hexagonal gallium nitride, manganese–scandium complex (MnGa–ScGa), charge +1, spin 3/2, about Cs symmetry, nucleus: Ga with 4 N at 1.92 to 1.97 Å, 3.24 Å from the atom with the most spin, mean of 2 alike by HSE06 (remark: the isotropic part lacks core polarization) → principal ⁶⁹Ga hyperfine value (smallest in size) 17.6 MHz, principal ⁶⁹Ga hyperfine value (middle in size) 18.0 MHz, principal ⁶⁹Ga hyperfine value (largest in size) 22.6 MHz